Simulation summary

| Compound | Symmetry | Method | Average bond length from Re to its 13 closest atoms [Å] |
|---|---|---|---|
| W4Re3MoSn4 | Amm2 | r2SCAN | 2.913 |